[r2SCAN meta-GGA] TiSb2 (#140), Ti_i^{0} defect, supercell of 24 atoms, under titanium-rich conditions: formation enthalpy = 2.9 eV
[DFT (PBE)] corundum-type Rh2O3: formation energy = -0.7 eV per atom; vs measured: Rh2O3 (phase not stated): formation enthalpy -383 kJ/mol (298 K)
[r2SCAN+D3(BJ)] MoWP2I2 (#26): D(E) averaged from about 0.4 eV below to about 0.4 eV above EF = 0.545 states/eV per atom
[PBE+D3] ordered Mg0.5Cd0.5Se (#160), Cd_Mg^{0} defect, 28-atom host supercell: calculated maximum gap around the Fermi energy = 1.260 eV, calculated ε(lowest unoccupied) − ε(highest occupied) = 1.260 eV